{"formula": "copper (Cu)", "sg": "Fm-3m, no. 225", "case": "brittle cleavage along a (111) sheet of Y solutes occupying Cu lattice sites, 4.52 Y atoms/nm² (1 per 4 primitive surface cells), charge-neutral supercell, cleaved between atomic layers 2.06 Å apart", "xc": "RPBE on rescaled r2SCAN geometries", "remark": "not checked against measurements", "relaxed work of separation W_sep (both surfaces combined) [J/m2]": 1.267}
{"formula": "TiSi2", "sg": "Fddd", "case": "cleavage on the (010) plane, C54 structure, axes b < a < c, cut between atomic planes 1.20 Å apart, with Ti and Si outermost on both sides", "xc": "RPBE on rescaled r2SCAN geometries", "remark": "not checked against measurements", "relaxed work of separation W_sep in the 1×1 surface cell (both surfaces combined) [J/m2]": 3.79, "sum of the unrelaxed surface energies of the two cleavage faces (γ1 + γ2) [J/m2]": 4.01, "critical stress σc for rigid cleavage, estimated at the r²SCAN peak-stress opening [GPa]": 29.5}
{"formula": "silicon (Si)", "sg": "Fd-3m, no. 227", "case": "brittle cleavage parallel to the (211) crystallographic plane, atoms of one plane partitioned between the two half-crystals", "xc": "PBEsol on rescaled r2SCAN geometries", "remark": "not checked against measurements; may depend on the slab's thickness; the slab may have begun to change phase, so it may depend on the thickness; may be of another magnetic state", "relaxed work of separation W_sep in the 1×1 surface cell (both surfaces combined) [J/m2]": 3.04}
{"formula": "ruthenium aluminide (RuAl)", "sg": "Pm-3m, no. 221", "case": "brittle cleavage parallel to the (111) crystallographic plane, cleaved between atomic layers 0.86 Å apart, one surface Ru-terminated and the other Al-terminated", "xc": "r2SCAN meta-GGA", "remark": "not checked against measurements; r2SCAN probably overstates the clean faces' magnetism", "relaxed work of separation W_sep in the 1×1 surface cell (both surfaces combined) [J/m2]": 5.98, "sum of the unrelaxed surface energies of the two cleavage faces (γ1 + γ2) [J/m2]": 6.29, "σ_max of the rigid traction–separation curve [GPa]": 36.4, "displacement jump at peak traction [Å]": 0.64, "unrelaxed cleavage energy per broken bond [eV]": 0.50}
{"formula": "beryllium (Be)", "sg": "P6_3/mmc, no. 194", "case": "brittle cleavage parallel to the (11-20) crystallographic plane, cut across the 1.13 Å interlayer gap", "xc": "r2SCAN meta-GGA", "remark": "not checked against measurements", "relaxed work of separation W_sep in the 1×1 surface cell (both surfaces combined) [J/m2]": 4.38, "sum of the unrelaxed surface energies of the two cleavage faces (γ1 + γ2) [J/m2]": 4.52, "σ_max of the rigid traction–separation curve [GPa]": 35.3, "displacement jump at peak traction [Å]": 0.54, "unrelaxed cleavage energy per broken bond [eV]": 0.33}
{"formula": "rhodium metal (Rh)", "sg": "Fm-3m, no. 225", "case": "brittle cleavage along a (111) sheet of Si solutes occupying Rh lattice sites, 4.0 Si atoms/nm² (1 per 4 primitive surface cells), charge-neutral supercell, cleaved between atomic layers 2.19 Å apart", "xc": "r2SCAN meta-GGA", "remark": "not checked against measurements", "relaxed work of separation W_sep (both surfaces combined) [J/m2]": 4.25}
{"formula": "ruthenium (Ru)", "sg": "Fm-3m, no. 225", "case": "brittle cleavage parallel to the (110) crystallographic plane, cut across the 1.34 Å interlayer gap", "xc": "r2SCAN+rVV10 on r2SCAN geometries", "remark": "not checked against measurements", "relaxed work of separation W_sep in the 1×1 surface cell (both surfaces combined) [J/m2]": 6.82, "sum of the unrelaxed surface energies of the two cleavage faces (γ1 + γ2) [J/m2]": 7.38, "critical stress σc for rigid cleavage, estimated at the r²SCAN peak-stress opening [GPa]": 41.0}
{"formula": "Al", "sg": "Fm-3m", "case": "cleavage through a sheet of Pd on Al sites in the (111) plane, 3.63 Pd per nm² or 1 per 4 primitive cells of the plane, neutral cell, cut between atomic planes 2.30 Å apart", "xc": "RPBE on rescaled r2SCAN geometries", "remark": "not checked against measurements", "relaxed work of separation W_sep (both surfaces combined) [J/m2]": 1.469}
{"formula": "platinum (Pt)", "sg": "Fm-3m, no. 225", "case": "brittle cleavage along a (111) sheet of Cu solutes occupying Pt lattice sites, 3.72 Cu atoms/nm² (1 per 4 primitive surface cells), charge-neutral supercell, cleaved between atomic layers 2.27 Å apart", "xc": "RPBE on rescaled r2SCAN geometries", "remark": "not checked against measurements", "relaxed work of separation W_sep (both surfaces combined) [J/m2]": 2.79}
{"formula": "cobalt (Co)", "sg": "P6_3/mmc, no. 194", "case": "brittle cleavage along a (0001) sheet of Zn solutes occupying Co lattice sites, 4.78 Zn atoms/nm² (1 per 4 primitive surface cells), charge-neutral supercell, cleaved between atomic layers 1.98 Å apart", "xc": "DFT (PBEsol)", "remark": "not checked against measurements", "relaxed work of separation W_sep (both surfaces combined) [J/m2]": 4.45}
{"formula": "silver (Ag)", "sg": "Fm-3m, no. 225", "case": "brittle cleavage parallel to the (100) crystallographic plane, cut across the 2.05 Å interlayer gap", "xc": "PBEsol on rescaled r2SCAN geometries", "remark": "not checked against measurements", "relaxed work of separation W_sep in the 1×1 surface cell (both surfaces combined) [J/m2]": 2.25, "sum of the unrelaxed surface energies of the two cleavage faces (γ1 + γ2) [J/m2]": 2.25, "critical stress σc for rigid cleavage, estimated at the r²SCAN peak-stress opening [GPa]": 14.9}
{"formula": "purple plague (AuAl2)", "sg": "Fm-3m, no. 225", "case": "brittle cleavage parallel to the (111) crystallographic plane, cubic fluorite phase, cleavage between two adjacent Al planes spaced 1.73 Å apart", "xc": "r2SCAN+rVV10 on r2SCAN geometries", "remark": "not checked against measurements", "relaxed work of separation W_sep in the 1×1 surface cell (both surfaces combined) [J/m2]": 2.81, "sum of the unrelaxed surface energies of the two cleavage faces (γ1 + γ2) [J/m2]": 2.87, "critical stress σc for rigid cleavage, estimated at the r²SCAN peak-stress opening [GPa]": 18.2}